{"compound": "Nb8C3N2", "space_group": "C2/m", "method": "r2SCAN", "average Bader volume of Nb [Å^3]": 14.4, "average Bader volume of C [Å^3]": 11.1, "average Bader volume of N [Å^3]": 10.2}
{"compound": "MnYGe3", "space_group": "P63/mmc", "method": "r2SCAN", "average Bader volume of Y [Å^3]": 15.9, "average Bader volume of Mn [Å^3]": 12.1, "average Bader volume of Ge [Å^3]": 21.8}
{"compound": "ZrPd", "space_group": "Cmcm", "method": "r2SCAN", "average Bader volume of Zr [Å^3]": 14.6, "average Bader volume of Pd [Å^3]": 23.4}
{"compound": "Ag2Ru2La7", "space_group": "Cmmm", "method": "r2SCAN", "average Bader volume of La [Å^3]": 28.9, "average Bader volume of Ru [Å^3]": 32.0, "average Bader volume of Ag [Å^3]": 36.6}
{"compound": "In5Ca6N", "space_group": "R-3c", "method": "r2SCAN", "average Bader volume of Ca [Å^3]": 16.2, "average Bader volume of In [Å^3]": 42.3, "average Bader volume of N [Å^3]": 22.8}
{"compound": "InAu3Sr2Ge4", "space_group": "P-4m2", "method": "r2SCAN", "average Bader volume of Sr [Å^3]": 19.1, "average Bader volume of Au [Å^3]": 26.2, "average Bader volume of In [Å^3]": 21.6, "average Bader volume of Ge [Å^3]": 20.8}
{"compound": "WCs2S4", "space_group": "P21/m", "method": "r²SCAN+rVV10", "average Bader volume of Cs [Å^3]": 37.7, "average Bader volume of W [Å^3]": 15.2, "average Bader volume of S [Å^3]": 35.6}
{"compound": "GaNiLa", "space_group": "P21/c", "method": "r2SCAN", "average Bader volume of La [Å^3]": 23.3, "average Bader volume of Ni [Å^3]": 17.8, "average Bader volume of Ga [Å^3]": 21.1}
{"compound": "Ta4Ti2Ge3C3", "space_group": "C2/c", "method": "r2SCAN", "average Bader volume of Ti [Å^3]": 9.1, "average Bader volume of Ta [Å^3]": 13.1, "average Bader volume of Ge [Å^3]": 19.9, "average Bader volume of C [Å^3]": 11.8}
{"compound": "NiLuBC", "space_group": "P4/nmm", "method": "r2SCAN", "average Bader volume of Lu [Å^3]": 12.4, "average Bader volume of Ni [Å^3]": 11.6, "average Bader volume of B [Å^3]": 6.3, "average Bader volume of C [Å^3]": 15.1}
{"compound": "SrBaSiSe4", "space_group": "P21/m", "method": "r²SCAN+rVV10", "average Bader volume of Ba [Å^3]": 27.9, "average Bader volume of Sr [Å^3]": 19.5, "average Bader volume of Si [Å^3]": 7.8, "average Bader volume of Se [Å^3]": 36.8}
{"compound": "Pt6Y2Ge", "space_group": "P-3m1", "method": "r2SCAN", "average Bader volume of Y [Å^3]": 13.8, "average Bader volume of Pt [Å^3]": 20.3, "average Bader volume of Ge [Å^3]": 12.0}
{"compound": "Nb5S2", "space_group": "C2/c", "method": "r2SCAN", "average Bader volume of Nb [Å^3]": 16.3, "average Bader volume of S [Å^3]": 16.7}
{"compound": "BiZnBa2Sb", "space_group": "Cmc21", "method": "r²SCAN+rVV10", "average Bader volume of Ba [Å^3]": 30.8, "average Bader volume of Zn [Å^3]": 21.3, "average Bader volume of Bi [Å^3]": 54.3, "average Bader volume of Sb [Å^3]": 46.7}
{"compound": "Mg3Ni4Ga2", "space_group": "C2/m", "method": "r2SCAN", "average Bader volume of Mg [Å^3]": 6.4, "average Bader volume of Ni [Å^3]": 19.7, "average Bader volume of Ga [Å^3]": 18.6}
{"compound": "MoTa2Se6", "space_group": "C2/m", "method": "r²SCAN+rVV10", "average Bader volume of Ta [Å^3]": 13.0, "average Bader volume of Mo [Å^3]": 14.6, "average Bader volume of Se [Å^3]": 26.3}